(EtCp)Ir(CHD)/NH$_3$ thermal ALD process for Ir on Ir(211), doses: 10 Pa for 2 s then 100 Pa for 10 s, with 5 s purges, chd: 1,3-cyclohexadiene / a mean-field microkinetic model on optB88-vdW//rev-vdW-DF2 (worse than guessing on published processes) (remark: this model missed its lab check; every site acts as a step edge in the model; the precursor already loosens a ligand as it lands; the model has no sink for the precursor's carbon, so any that stays limits growth; self-limited growth, with solid C favoured; growth that counts as self-limited may still rise with the dose) / net number of Ir atoms deposited per unit area per cycle at 300 °C: 0.45 atoms/nm²